DFT results

DFT (r2SCAN) predicts that an O atom (bonded to 2 In and 2 Zn; 3.65 Å from the defect) at interstitial H (charge -1; as a hydroxyl; nearest metals Zn at 2.4 Å, Zn at 2.5 Å, In at 2.9 Å, Zn at 3.0 Å and In at 3.1 Å) in amorphous In-Zn-O with In:Zn = 1:2 (remark: not checked against measurements; a learned potential made the glass; it may ionize in a larger cell; metals trap two of the electrons, and in HSE06 such forms are almost never as stable as charge +1; includes a lasting rearrangement of the glass; without the cell's charged background, about 0.2 eV higher per unit of positive charge; with the core hole its sign may differ) has an initial-state O 1s binding-energy shift (relative to its element's mean in the defect-free film) of -0.43 eV and an initial-state O 1s binding-energy shift (relative to the same atom without the defect) of -0.40 eV. DFT (r2SCAN) predicts that an O atom (bonded to 1 In, 1 Ga and 1 Zn; 2.63 Å from the defect) at interstitial H (charge -1; as H on metal; nearest metals In at 1.9 Å, Ga at 1.9 Å, Zn at 2.6 Å, Ga at 2.8 Å and Zn at 3.1 Å) in amorphous In-Ga-Zn-O (In:Ga:Zn = 1:4:1) (remark: not checked against measurements; a learned potential made the glass; usually not the lowest form at this charge; includes a lasting rearrangement of the glass; without the cell's charged background, about 0.2 eV higher per unit of positive charge; with the core hole its sign may differ) has an initial-state O 1s binding-energy shift (relative to its element's mean in the defect-free film) of -0.34 eV and an initial-state O 1s binding-energy shift (relative to the same atom without the defect) of -0.37 eV. DFT (r2SCAN) gives an O atom (bonded to 1 Ga and 3 Zn; to 1 Ga and 2 Zn without the defect; 3.83 Å from the defect) at an O vacancy holding one H (charge +1; as H on metal; the missing O was bonded to 2 Ga and 1 Zn; nearest metals Ga at 1.8 Å, Ga at 2.7 Å, Zn at 3.0 Å, Zn at 3.5 Å and Ga at 3.6 Å) in amorphous Ga-Zn-O with Ga:Zn = 1:1 (remark: not checked against measurements; a learned potential made the glass; without the cell's charged background, about 0.2 eV higher per unit of positive charge; with the core hole its sign may differ) an initial-state O 1s binding-energy shift (relative to its element's mean in the defect-free film) of -0.11 eV and an initial-state O 1s binding-energy shift (relative to the same atom without the defect) of 0.39 eV. DFT (r2SCAN) gives an O atom (of a hydroxyl; neighbours Zn at 1.91 Å (which has 4 O), Zn at 1.94 Å (4 O), Zn at 2.13 Å (5 O); H at 0.994 Å; 0.99 Å from the defect) at interstitial H (charge -1; as a hydroxyl; nearest metals Zn at 2.0 Å, Zn at 2.3 Å, Zn at 2.5 Å, Zn at 2.5 Å and Zn at 2.8 Å) in amorphous In-Zn-O with In:Zn = 1:5 (remark: not checked against measurements; a learned potential made the glass; it may ionize in a larger cell; metals trap two of the electrons, and in HSE06 such forms are almost never as stable as charge +1; without the cell's charged background, about 0.2 eV higher per unit of positive charge; with the core hole its sign may differ) an initial-state O 1s binding-energy shift (relative to its element's mean in the defect-free film) of 0.60 eV and an initial-state O 1s binding-energy shift (relative to the same atom without the defect) of 0.52 eV. DFT (r2SCAN) predicts that an O atom (bonded to 1 Ga and 2 Zn; 2.78 Å from the defect) at an O vacancy holding two H (charge +2; as one H on metal and a hydroxyl; the missing O was bonded to 2 Ga and 1 Zn; nearest metals Ga at 1.8 Å, Ga at 1.9 Å, Zn at 3.2 Å, Ga at 3.4 Å and Ga at 3.5 Å) in amorphous Ga-Zn-O with Ga:Zn = 2:1 (remark: not checked against measurements; a learned potential made the glass; without the cell's charged background, about 0.2 eV higher per unit of positive charge; with the core hole its sign may differ) has an initial-state O 1s binding-energy shift (relative to its element's mean in the defect-free film) of -0.68 eV and an initial-state O 1s binding-energy shift (relative to the same atom without the defect) of 0.12 eV. DFT (r2SCAN) gives an O atom (bonded to 2 In and 3 Zn; 3.08 Å from the defect) at an O vacancy with one H 4.4 Å away (charge -1; as H on metal; the missing O was bonded to 2 In and 2 Zn; the metals nearest to the vacant site are In at 1.8 Å, In at 2.0 Å, Zn at 2.2 Å, Zn at 3.2 Å and In at 3.5 Å) in amorphous In-Zn-O with In:Zn = 2:1 (remark: not checked against measurements; a learned potential made the glass; the structure isn't a minimum in HSE06; it may ionize in a larger cell; metals trap two of the electrons, and in HSE06 such forms are almost never as stable as charge +1; without the cell's charged background, about 0.2 eV higher per unit of positive charge; with the core hole its sign may differ) an initial-state O 1s binding-energy shift (relative to its element's mean in the defect-free film) of -0.07 eV and an initial-state O 1s binding-energy shift (relative to the same atom without the defect) of 0.04 eV. DFT (r2SCAN) gives an O atom (bonded to 4 In; 3.12 Å from the defect) at an O vacancy with one H 3.5 Å away (charge -1; as H on metal; the missing O was bonded to 2 In and 1 Ga; the metals nearest to the vacant site are In at 1.7 Å, In at 1.8 Å, In at 2.1 Å, In at 3.0 Å and In at 3.6 Å) in amorphous In-Ga-Zn oxide (In:Ga:Zn = 4:1:1) (remark: not checked against measurements; a learned potential made the glass; it may ionize in a larger cell; metals trap two of the electrons, and in HSE06 such forms are almost never as stable as charge +1; without the cell's charged background, about 0.2 eV higher per unit of positive charge; with the core hole its sign may differ) an initial-state O 1s binding-energy shift (relative to its element's mean in the defect-free film) of 0.37 eV and an initial-state O 1s binding-energy shift (relative to the same atom without the defect) of -0.31 eV. DFT (r2SCAN) predicts that an O atom (bonded to 3 Ga; 2.96 Å from the defect) at an O vacancy holding two H (charge 0; as two H on metals; the missing O was bonded to 3 Ga; nearest metals Ga at 1.7 Å, Ga at 1.9 Å, Ga at 2.0 Å, Ga at 3.2 Å and Zn at 3.2 Å) in amorphous Ga-Zn oxide (Ga:Zn = 5:1) (remark: not checked against measurements; a learned potential made the glass; includes a lasting rearrangement of the glass; with the core hole its sign may differ) has an initial-state O 1s binding-energy shift (relative to its element's mean in the defect-free film) of -0.13 eV and an initial-state O 1s binding-energy shift (relative to the same atom without the defect) of -0.07 eV. DFT (r2SCAN) gives an O atom (bonded to 3 Ga; 3.25 Å from the defect) at an O vacancy holding one H (charge +1; as H on metal; the missing O was bonded to 1 In and 2 Ga; nearest metals Ga at 1.6 Å, In at 2.3 Å, Ga at 2.7 Å, Ga at 2.9 Å and Ga at 3.2 Å) in amorphous In-Ga-O with In:Ga = 1:5 (remark: not checked against measurements; a learned potential made the glass; includes a lasting rearrangement of the glass; without the cell's charged background, about 0.2 eV higher per unit of positive charge; with the core hole its sign may differ) an initial-state O 1s binding-energy shift (relative to its element's mean in the defect-free film) of 0.41 eV and an initial-state O 1s binding-energy shift (relative to the same atom without the defect) of 0.14 eV. DFT (r2SCAN) gives an O atom (bonded to 3 Ga; 3.90 Å from the defect) at interstitial H (charge -1; as H on metal; nearest metals Ga at 1.5 Å, Ga at 2.2 Å, Ga at 2.7 Å, Ga at 2.8 Å and Ga at 2.9 Å) in amorphous Ga2O3 (remark: not checked against measurements; a learned potential made the glass; usually not the lowest form at this charge; without the cell's charged background, about 0.2 eV higher per unit of positive charge; with the core hole its sign may differ) an initial-state O 1s binding-energy shift (relative to its element's mean in the defect-free film) of -0.14 eV and an initial-state O 1s binding-energy shift (relative to the same atom without the defect) of -0.13 eV. DFT (r2SCAN) gives an O atom (bonded to 3 In and 1 Ga; 3.56 Å from the defect) at two interstitial H from a split H2 (charge 0; as one H on metal and a hydroxyl; the metals nearest to either H are In at 1.8 Å, Ga at 2.6 Å, In at 2.7 Å, In at 2.7 Å and In at 2.8 Å) in amorphous In-Ga-O with In:Ga = 2:1 (remark: not checked against measurements; a learned potential made the glass; with the core hole its sign may differ) an initial-state O 1s binding-energy shift (relative to its element's mean in the defect-free film) of 0.12 eV and an initial-state O 1s binding-energy shift (relative to the same atom without the defect) of -0.06 eV. DFT (r2SCAN) predicts that an O vacancy holding one H (charge -1; with two electrons trapped on metals) in amorphous In-Ga-Zn-O (In:Ga:Zn = 1:3:2) (remark: not checked against measurements; a learned potential made the glass; without the cell's charged background, about 0.2 eV higher per unit of positive charge; with the core hole its sign may differ; some sites may ionize in a larger cell; some sites aren't minima in HSE06; some sites include a lasting rearrangement of the glass; most sites are probably less stable than at charge +1) has an initial-state O 1s binding-energy shift (averaged over the O within 4 Å of the defect, relative to the same atoms without it, mean over 26 sites) of -0.11 eV, an initial-state O 1s binding-energy shift (averaged over the O within 4 Å of the defect, relative to the same atoms without it, lowest of 26 sites) of -0.38 eV and an initial-state O 1s binding-energy shift (averaged over the O within 4 Å of the defect, relative to the same atoms without it, highest of 26 sites) of 0.09 eV. DFT (r2SCAN) predicts that an O atom (bonded to 2 In and 1 Zn; 3.92 Å from the defect) at an O vacancy with one H 2.2 Å away (charge -1; as H on metal; the missing O was bonded to 1 In and 3 Zn; the metals nearest to the vacant site are Zn at 1.5 Å, In at 1.9 Å, Zn at 2.4 Å, Zn at 2.5 Å and Zn at 3.7 Å) in amorphous In-Ga-Zn-O (In:Ga:Zn = 2:1:2) (remark: not checked against measurements; a learned potential made the glass; metals trap two of the electrons, and in HSE06 such forms are almost never as stable as charge +1; without the cell's charged background, about 0.2 eV higher per unit of positive charge; with the core hole its sign may differ) has an initial-state O 1s binding-energy shift (relative to its element's mean in the defect-free film) of 0.05 eV and an initial-state O 1s binding-energy shift (relative to the same atom without the defect) of 0.07 eV.